Relaxed structures from a DFT study of interstitial Cu at the Se core of the 30° Shockley partial in ZnSe (F-43m)

They can include metastable forms and reference structures, such as a clean host or a free molecule. Learned potentials proposed many of the starting structures, and made any amorphous part.

The defect in the dipole's cell (CuSe288Zn288, charge +3), relaxed in r2SCAN:
577
Lattice="21.4935 -19.6491 0.9503 20.2659 19.6491 -1.1305 0 0 16.0278" pbc="T T T"
Se 11.001 9.368 -0.534
Zn 27.23 10.225 -0.533
Se 27.224 12.661 -0.503
Se 15.689 6.113 -0.374
Zn 24.955 6.962 -0.415
Se 17.982 9.383 -0.377
Se 24.929 9.402 -0.438
Zn 13.327 10.185 -0.437
Zn 20.297 10.204 -0.379
Se 13.351 12.655 -0.435
Se 20.3 12.657 -0.36
Zn 15.682 13.463 -0.366
Zn 22.609 13.483 -0.397
Zn 22.732 3.686 -0.265
Se 22.661 6.129 -0.35
Zn 18.01 6.931 -0.342
Se 22.639 15.935 -0.33
Zn 18.065 16.761 -0.277
Se 20.44 2.854 -0.24
Se 25.248 -0.423 -0.062
Zn 13.843 0.447 -0.069
Zn 20.646 0.413 -0.064
Zn 27.495 0.463 -0.089
Se 18.358 -0.422 -0.035
Se 23.12 -3.681 0.104
Zn 18.491 -2.872 0.106
Zn 25.431 -2.879 0.129
Se 16.194 -3.709 0.186
Se 30.203 -3.627 0.235
Zn 11.591 -3.085 0.235
Se 27.863 -6.945 0.255
Zn 30.184 -6.126 0.328
Se 13.939 -7.01 0.367
Cu 9.383 -0.426 0.351
Zn 9.28 -6.238 0.495
Se 9.274 -3.797 0.502
Zn 32.555 -2.913 0.573
Se 37.227 -3.722 0.656
Zn 4.679 -2.887 0.739
Se 39.69 -0.426 0.799
Se 4.741 -0.429 0.87
Se 32.771 -0.418 0.852
Zn 2.477 0.438 0.938
Zn 37.409 0.417 0.851
Se 37.581 2.865 1.056
Zn 5.094 3.696 1.198
Zn 33.083 3.788 1.2
Se 33.067 6.206 1.268
Zn 30.744 0.667 1.405
Zn 7.506 6.909 1.388
Se 9.961 2.847 1.459
Se 30.754 3.033 1.451
Se 12.204 6.123 1.546
Zn 28.412 7.021 1.453
Se 28.407 9.45 1.461
Zn 26.071 13.478 1.515
Zn 12.296 3.677 1.629
Se 26.131 6.159 1.586
Zn 14.529 6.939 1.622
Se 14.506 9.394 1.577
Se 21.464 9.396 1.622
Zn 16.829 10.204 1.625
Zn 23.77 10.219 1.573
Se 16.84 12.661 1.638
Se 23.766 12.666 1.594
Se 16.958 2.858 1.73
Se 23.9 2.859 1.749
Zn 26.165 3.723 1.663
Se 19.189 6.126 1.668
Zn 21.496 6.948 1.653
Zn 19.16 13.482 1.65
Se 19.206 15.938 1.718
Zn 21.522 16.777 1.691
Zn 19.271 3.678 1.75
Se 28.708 -0.407 1.941
Zn 17.17 0.419 1.928
Zn 24.078 0.418 1.928
Se 14.862 -0.421 1.974
Se 21.796 -0.418 1.954
Se 24.246 -16.766 2.104
Zn 19.634 -15.942 2.131
Se 19.641 -3.683 2.121
Zn 21.946 -2.869 2.099
Se 19.699 -13.491 2.209
Se 26.657 -13.501 2.224
Zn 22.017 -12.666 2.19
Se 22.039 -10.211 2.215
Zn 24.358 -9.401 2.229
Se 17.393 -6.952 2.249
Se 24.353 -6.94 2.198
Zn 19.703 -6.136 2.194
Zn 26.673 -6.143 2.241
Se 26.638 -3.671 2.153
Zn 15.01 -2.881 2.159
Zn 28.962 -2.892 2.195
Zn 15.125 -12.658 2.297
Se 29.02 -10.264 2.314
Se 15.111 -10.223 2.345
Zn 17.421 -9.401 2.258
Se 31.353 -6.952 2.35
Zn 12.749 -6.177 2.346
Se 12.713 -3.717 2.291
Zn 31.336 -9.433 2.403
Se 8.175 -0.56 2.411
Zn 10.232 0.652 2.414
Zn 10.457 -9.409 2.471
Se 10.44 -6.968 2.507
Zn 33.689 -6.175 2.514
Zn 8.148 -2.989 2.548
Se 33.735 -3.698 2.578
Se 5.828 -3.726 2.708
Zn 36.087 -2.901 2.664
Se 36.239 -0.434 2.842
Zn 40.845 0.423 2.816
Zn 5.979 0.465 2.804
Se 1.371 -0.413 2.944
Zn 33.994 0.462 2.876
Zn 36.477 3.715 3.075
Se 6.317 2.872 3.186
Se 34.154 2.888 3.182
Zn 31.91 7.021 3.285
Zn 8.684 3.639 3.411
Se 8.684 6.102 3.418
Se 29.591 6.237 3.445
Zn 29.556 3.826 3.469
Zn 11.011 6.931 3.533
Se 11.011 9.399 3.474
Zn 27.238 10.25 3.476
Se 27.234 12.69 3.508
Se 15.713 6.141 3.638
Zn 24.961 6.975 3.593
Se 17.999 9.402 3.631
Se 24.939 9.417 3.57
Zn 13.339 10.205 3.574
Zn 20.313 10.221 3.629
Se 13.359 12.671 3.574
Se 20.32 12.674 3.647
Zn 15.689 13.473 3.643
Zn 22.631 13.502 3.609
Se 13.49 2.875 3.668
Se 27.335 2.892 3.672
Zn 15.809 3.696 3.727
Zn 22.733 3.691 3.743
Se 22.667 6.136 3.659
Zn 18.031 6.951 3.668
Se 22.679 15.957 3.674
Zn 18.074 16.764 3.733
Se 20.441 2.86 3.77
Zn 20.615 0.415 3.933
Zn 27.494 0.467 3.921
Se 11.559 -0.461 4.039
Se 18.317 -0.409 3.951
Se 25.248 -0.42 3.95
Zn 13.81 0.465 3.999
Se 20.77 -16.774 4.124
Zn 23.093 -15.938 4.109
Se 23.122 -3.679 4.117
Zn 18.462 -2.859 4.106
Zn 25.433 -2.877 4.138
Se 23.17 -13.485 4.187
Zn 18.564 -12.665 4.223
Zn 25.492 -12.666 4.218
Se 25.528 -10.208 4.235
Zn 20.884 -9.398 4.222
Se 20.864 -6.944 4.201
Zn 16.221 -6.132 4.244
Zn 23.179 -6.137 4.196
Se 16.156 -3.677 4.172
Se 30.205 -3.623 4.24
Se 16.248 -13.491 4.29
Se 18.569 -10.215 4.257
Zn 13.943 -9.396 4.345
Zn 27.854 -9.409 4.295
Se 13.914 -6.95 4.348
Se 27.865 -6.936 4.255
Zn 30.187 -6.121 4.333
Zn 11.53 -2.939 4.295
Se 11.627 -10.197 4.458
Zn 9.274 -6.155 4.528
Se 9.249 -3.706 4.583
Zn 32.556 -2.911 4.579
Se 37.234 -3.714 4.664
Zn 4.722 -2.852 4.735
Se 4.873 -0.391 4.828
Se 39.697 -0.425 4.811
Se 32.769 -0.416 4.856
Zn 2.57 0.433 4.928
Zn 37.415 0.416 4.86
Se 37.588 2.863 5.062
Zn 5.102 3.71 5.171
Zn 33.085 3.796 5.204
Se 33.069 6.214 5.269
Zn 30.745 0.674 5.408
Zn 7.491 6.969 5.38
Se 9.932 2.832 5.459
Se 30.756 3.039 5.456
Zn 28.412 7.028 5.46
Se 28.408 9.459 5.468
Zn 26.084 13.511 5.525
Zn 12.247 3.684 5.621
Se 12.202 6.135 5.556
Se 26.132 6.162 5.593
Zn 14.529 6.944 5.629
Se 14.51 9.4 5.585
Se 21.474 9.406 5.631
Zn 16.834 10.21 5.631
Zn 23.779 10.235 5.581
Se 16.849 12.668 5.645
Se 23.78 12.684 5.604
Zn 26.162 3.726 5.67
Se 19.197 6.136 5.679
Zn 21.503 6.958 5.662
Zn 19.17 13.489 5.656
Se 19.224 15.945 5.723
Zn 21.544 16.786 5.693
Se 16.974 2.867 5.753
Se 23.896 2.86 5.757
Zn 19.279 3.689 5.765
Se 28.713 -0.405 5.947
Zn 10.32 0.418 5.926
Zn 24.06 0.417 5.933
Se 14.897 -0.403 6.02
Se 21.772 -0.415 5.957
Zn 17.186 0.425 5.954
Se 24.263 -16.764 6.098
Zn 19.641 -15.944 6.138
Se 19.621 -3.674 6.121
Zn 21.931 -2.866 6.104
Se 19.705 -13.494 6.215
Se 26.657 -13.484 6.218
Zn 22.023 -12.668 6.196
Se 22.046 -10.213 6.221
Zn 24.364 -9.401 6.237
Se 17.38 -6.935 6.249
Se 24.359 -6.941 6.205
Zn 19.694 -6.128 6.198
Zn 26.677 -6.141 6.246
Se 26.643 -3.67 6.159
Zn 14.997 -2.857 6.17
Zn 28.966 -2.89 6.202
Zn 15.122 -12.632 6.3
Se 15.1 -10.192 6.342
Se 29.015 -10.218 6.316
Zn 17.416 -9.386 6.261
Se 12.705 -3.692 6.303
Zn 31.341 -9.418 6.413
Se 31.356 -6.939 6.359
Zn 12.749 -6.141 6.354
Zn 10.457 -9.396 6.472
Se 10.444 -6.956 6.507
Zn 33.692 -6.169 6.523
Se 33.736 -3.692 6.586
Zn 8.132 -2.844 6.637
Se 5.84 -3.688 6.725
Zn 36.088 -2.898 6.67
Se 8.208 -0.407 6.826
Se 36.235 -0.433 6.846
Zn 40.88 0.421 6.813
Se 1.42 -0.404 6.932
Zn 5.961 0.497 6.857
Zn 33.991 0.464 6.88
Zn 36.478 3.715 7.075
Se 6.273 2.917 7.183
Se 34.154 2.89 7.184
Zn 31.913 7.02 7.288
Zn 8.634 3.712 7.35
Se 8.662 6.16 7.395
Se 29.593 6.237 7.448
Zn 29.556 3.827 7.474
Zn 11.002 6.933 7.54
Se 11.011 9.402 7.484
Zn 27.236 10.253 7.483
Se 27.233 12.694 7.516
Se 15.701 6.134 7.646
Zn 24.958 6.975 7.601
Se 17.994 9.397 7.639
Se 24.938 9.418 7.579
Zn 13.338 10.203 7.582
Zn 20.309 10.219 7.636
Se 13.359 12.67 7.581
Zn 15.69 13.472 7.649
Zn 22.63 13.503 7.617
Se 13.464 2.866 7.657
Se 27.335 2.892 7.677
Zn 15.782 3.689 7.731
Se 22.665 6.135 7.669
Zn 18.021 6.946 7.675
Se 20.319 12.672 7.655
Se 22.677 15.957 7.687
Zn 18.073 16.765 7.732
Se 20.438 2.857 7.785
Zn 22.73 3.69 7.754
Se 25.248 -0.423 7.948
Zn 27.493 0.467 7.923
Se 11.488 -0.424 8.011
Se 18.304 -0.41 7.986
Zn 20.604 0.412 7.951
Zn 13.736 0.452 8.009
Se 20.781 -16.776 8.129
Zn 23.106 -15.942 8.109
Se 23.122 -3.682 8.114
Zn 18.451 -2.86 8.117
Zn 25.433 -2.88 8.142
Se 23.176 -13.488 8.193
Zn 18.567 -12.665 8.224
Zn 25.498 -12.671 8.225
Se 25.53 -10.21 8.245
Zn 20.887 -9.4 8.224
Se 20.866 -6.946 8.198
Zn 23.18 -6.14 8.2
Se 16.141 -3.67 8.187
Se 30.206 -3.62 8.249
Se 16.25 -13.49 8.282
Se 18.572 -10.215 8.252
Zn 27.851 -9.398 8.311
Se 27.864 -6.927 8.266
Zn 16.215 -6.124 8.253
Zn 30.188 -6.117 8.343
Zn 11.529 -2.85 8.3
Zn 13.938 -9.374 8.353
Se 13.902 -6.923 8.363
Se 11.63 -10.197 8.456
Zn 9.278 -6.171 8.527
Se 9.274 -3.728 8.587
Zn 32.557 -2.909 8.587
Se 37.234 -3.715 8.669
Zn 4.719 -2.846 8.75
Se 39.696 -0.423 8.797
Se 4.862 -0.388 8.872
Se 32.771 -0.415 8.863
Zn 9.377 0.44 8.898
Zn 37.414 0.419 8.857
Zn 2.562 0.434 8.957
Se 37.587 2.866 9.066
Zn 5.086 3.708 9.189
Zn 33.084 3.789 9.208
Se 33.068 6.206 9.272
Zn 30.742 0.668 9.412
Se 9.786 2.842 9.357
Zn 7.485 6.969 9.389
Se 30.755 3.034 9.46
Zn 28.413 7.022 9.465
Se 28.409 9.451 9.47
Zn 26.079 13.505 9.534
Zn 12.157 3.59 9.579
Se 12.164 6.066 9.559
Se 26.132 6.158 9.598
Zn 14.49 6.904 9.634
Se 14.493 9.369 9.593
Se 21.464 9.397 9.638
Zn 16.815 10.19 9.638
Zn 23.77 10.227 9.588
Se 23.775 12.677 9.612
Zn 26.164 3.723 9.676
Se 19.181 6.12 9.687
Zn 21.489 6.947 9.669
Se 16.836 12.651 9.652
Zn 19.155 13.477 9.661
Se 19.203 15.934 9.728
Zn 21.518 16.776 9.695
Se 16.942 2.846 9.758
Se 23.9 2.857 9.763
Zn 19.256 3.671 9.774
Zn 24.075 0.415 9.935
Se 21.793 -0.422 9.953
Se 28.709 -0.407 9.951
Zn 17.117 0.404 9.976
Se 24.25 -16.764 10.113
Zn 19.642 -15.943 10.139
Se 19.634 -3.686 10.115
Zn 21.94 -2.873 10.105
Se 14.799 -0.418 10.072
Se 19.705 -13.493 10.219
Se 26.653 -13.487 10.235
Zn 22.024 -12.669 10.201
Se 22.044 -10.214 10.228
Zn 24.364 -9.405 10.246
Se 17.39 -6.951 10.24
Se 24.357 -6.944 10.213
Zn 19.701 -6.138 10.198
Se 26.64 -3.672 10.167
Zn 14.982 -2.869 10.193
Zn 28.963 -2.892 10.21
Zn 15.125 -12.653 10.295
Se 15.109 -10.216 10.325
Se 29.012 -10.218 10.328
Zn 17.422 -9.399 10.26
Zn 26.676 -6.144 10.261
Zn 31.338 -9.42 10.421
Se 31.355 -6.941 10.367
Zn 12.733 -6.107 10.373
Se 12.662 -3.634 10.357
Zn 10.464 -9.418 10.474
Se 10.45 -6.981 10.504
Zn 33.691 -6.171 10.53
Se 33.736 -3.694 10.593
Zn 8.163 -2.918 10.624
Se 5.845 -3.692 10.739
Zn 36.088 -2.898 10.676
Se 8.3 -0.457 10.836
Se 36.239 -0.432 10.849
Zn 40.84 0.425 10.813
Se 1.365 -0.413 10.923
Zn 5.997 0.426 10.909
Zn 33.993 0.462 10.887
Zn 36.478 3.715 11.082
Se 6.247 2.868 11.198
Se 34.153 2.889 11.192
Zn 8.583 3.683 11.328
Zn 31.911 7.001 11.294
Se 8.65 6.132 11.402
Zn 29.556 3.817 11.48
Se 29.589 6.227 11.454
Zn 10.989 6.911 11.537
Se 11.004 9.382 11.488
Zn 27.228 10.226 11.486
Se 27.219 12.663 11.521
Zn 24.954 6.962 11.604
Se 17.975 9.372 11.644
Se 24.928 9.403 11.583
Zn 13.33 10.19 11.586
Zn 20.29 10.2 11.641
Se 13.353 12.658 11.587
Zn 22.609 13.485 11.621
Se 13.381 2.772 11.655
Se 27.334 2.886 11.684
Zn 15.722 3.633 11.73
Se 15.667 6.087 11.651
Se 22.66 6.127 11.672
Zn 17.991 6.917 11.679
Se 20.299 12.654 11.659
Zn 15.683 13.464 11.655
Se 22.642 15.938 11.687
Zn 18.065 16.761 11.74
Se 20.438 2.85 11.784
Zn 22.73 3.684 11.757
Zn 20.632 0.408 11.939
Zn 27.495 0.462 11.931
Se 18.343 -0.427 11.953
Se 25.248 -0.425 11.957
Se 20.769 -16.774 12.138
Zn 23.094 -15.938 12.12
Se 23.121 -3.684 12.123
Zn 18.475 -2.877 12.113
Zn 25.432 -2.881 12.15
Zn 13.732 0.395 12.137
Se 23.172 -13.486 12.204
Zn 18.564 -12.668 12.23
Zn 25.498 -12.675 12.242
Zn 20.884 -9.403 12.231
Se 20.863 -6.948 12.206
Zn 16.231 -6.16 12.249
Zn 23.178 -6.142 12.208
Se 16.176 -3.708 12.167
Se 16.246 -13.491 12.291
Se 18.567 -10.218 12.261
Se 25.528 -10.215 12.258
Zn 13.949 -9.433 12.335
Zn 27.854 -9.416 12.332
Se 13.928 -6.993 12.32
Se 27.864 -6.94 12.279
Se 30.204 -3.624 12.257
Zn 30.185 -6.123 12.352
Se 11.629 -10.22 12.461
Zn 9.277 -6.249 12.527
Zn 11.571 -3.045 12.473
Se 9.276 -3.814 12.583
Zn 32.556 -2.912 12.594
Se 37.227 -3.721 12.676
Zn 4.679 -2.868 12.751
Se 4.758 -0.412 12.847
Se 39.687 -0.426 12.809
Se 32.772 -0.417 12.871
Zn 2.485 0.438 12.938
Zn 9.335 0.435 12.857
Zn 37.407 0.417 12.868
Se 11.54 -0.617 13.114
Se 37.582 2.864 13.075
Zn 5.082 3.687 13.207
Zn 33.083 3.788 13.218
Se 9.782 2.807 13.336
Se 33.065 6.205 13.285
Zn 30.744 0.666 13.422
Zn 7.501 6.911 13.425
Se 30.754 3.031 13.469
Zn 28.407 7.005 13.472
Se 28.398 9.431 13.478
Zn 26.048 13.447 13.538
Zn 12.162 3.589 13.598
Se 12.157 6.056 13.561
Se 26.125 6.149 13.605
Zn 14.486 6.896 13.64
Se 14.488 9.36 13.597
Se 21.452 9.385 13.643
Zn 16.811 10.184 13.644
Zn 23.758 10.203 13.594
Se 23.745 12.647 13.617
Se 16.951 2.845 13.75
Zn 26.162 3.715 13.683
Se 19.178 6.119 13.688
Zn 21.487 6.939 13.673
Se 16.831 12.645 13.658
Zn 19.15 13.472 13.668
Se 19.196 15.93 13.736
Zn 21.511 16.773 13.706
Se 23.897 2.853 13.769
Zn 19.262 3.675 13.771
Zn 24.072 0.412 13.943
Se 15.001 -0.474 14.038
Se 21.788 -0.421 13.964
Se 28.71 -0.409 13.96
Zn 17.263 0.418 13.962
Se 24.235 -16.767 14.124
Se 19.635 -3.687 14.128
Zn 21.941 -2.872 14.114
Zn 19.636 -15.942 14.15
Se 19.7 -13.492 14.228
Se 26.655 -13.508 14.249
Zn 22.019 -12.669 14.21
Se 22.04 -10.214 14.236
Se 24.354 -6.944 14.221
Zn 19.698 -6.14 14.208
Se 26.639 -3.674 14.175
Zn 15.063 -2.935 14.195
Zn 28.962 -2.894 14.217
Zn 15.122 -12.653 14.308
Se 29.016 -10.262 14.346
Se 15.101 -10.216 14.344
Zn 17.416 -9.404 14.271
Zn 24.36 -9.405 14.255
Se 17.387 -6.955 14.256
Zn 26.674 -6.146 14.267
Se 12.822 -3.904 14.346
Zn 31.334 -9.437 14.428
Se 31.351 -6.955 14.374
Zn 12.787 -6.331 14.37
Zn 10.455 -9.46 14.485
Se 10.451 -7.029 14.513
Zn 33.687 -6.178 14.536
Se 33.733 -3.7 14.6
Zn 8.062 -3.015 14.551
Se 7.987 -0.583 14.558
Se 5.766 -3.763 14.737
Zn 36.085 -2.902 14.684
Zn 40.835 0.422 14.827
Se 1.359 -0.415 14.943
Se 36.237 -0.435 14.86
Zn 5.824 0.419 14.908
Zn 33.992 0.46 14.897
Zn 36.475 3.714 15.092
Se 6.238 2.832 15.223
Se 34.152 2.887 15.202
Zn 31.909 7.003 15.309
Zn 8.601 3.538 15.353
Se 8.673 6.024 15.438
Zn 29.556 3.817 15.49
Se 29.588 6.227 15.465
Zn 10.991 6.894 15.548
Se 11.566 -0.627 15.675
Se 13.432 2.831 15.655
Se 27.334 2.887 15.692
Zn 15.767 3.666 15.731
Se 20.766 -16.776 16.147
Zn 23.09 -15.938 16.134
Se 23.168 -13.486 16.212
Zn 18.561 -12.667 16.24
Zn 25.494 -12.679 16.246
Zn 20.881 -9.401 16.24
Se 20.861 -6.946 16.217
Zn 23.176 -6.139 16.215
Se 16.244 -13.492 16.303
Se 18.565 -10.217 16.272
Se 25.527 -10.218 16.262
Zn 27.854 -9.421 16.332
Zn 16.236 -6.162 16.272
Zn 13.952 -9.447 16.376
Se 11.626 -10.217 16.484
